DFT results

At the r²SCAN+rVV10 on rescaled r²SCAN geometries level, interstitial fluorine (Fᵢ) diffusion in ZrB₂ (zirconium boride) (P6/mmm) (remark: not checked against measurements) shows a migration barrier for diffusion within the (001) plane (without zero-point energy) of 1.32 eV and a migration barrier for diffusion within the (001) plane (with zero-point energy from r2SCAN) of 1.30 eV. At the RPBE on rescaled r²SCAN geometries level, the bound Cl–vacancy pair, with the vacancy on the C site, in Ti₂CN (I4₁/amd) (Cl next to 6 Ti and 5 N and 7 C, one N atom moved from its own site to a site of C, including the vacancy's formation, Cl taken from HCl with release of H2, removed C referred to the pure element) (remark: not checked against measurements) shows a solution energy (without zero-point energy) of 2.87 eV and a solution energy (with zero-point energy from r2SCAN) of 2.89 eV. According to r2SCAN, the phosphorus-vacancy pair (P(Si)–V(Si)) in zircon (ZrSiO₄) (charge -3) (remark: such values missed their lab check, which had only other elements) has an initial-state Zr 3d binding-energy shift from the perfect crystal (one atom 2.6 Å from the defect's centre) of -1.57 eV, an initial-state Zr 3d binding-energy shift from the perfect crystal (one atom 2.8 Å from the defect's centre) of -1.53 eV, an initial-state Zr 3d binding-energy shift from the perfect crystal (mean over 2 atoms 3.7 Å from the defect's centre) of -1.59 eV, an initial-state Zr 3d binding-energy shift from the perfect crystal (one atom 3.8 Å from the defect's centre) of -1.58 eV and an initial-state Zr 3d binding-energy shift from the perfect crystal (one atom 4.1 Å from the defect's centre) of -0.49 eV. According to r2SCAN, a Ga atom (bonded to 4 O at 1.83 to 1.96 Å) in In-Ga-Zn oxide (amorphous, 1:2:1 metal atomic ratio) (defect-free, quenched sample 8) (remark: such values missed their lab check; a learned potential made the glass) has a quadrupole coupling C_Q of ⁷¹Ga of -15.3 MHz and a field-gradient asymmetry η of 0.23.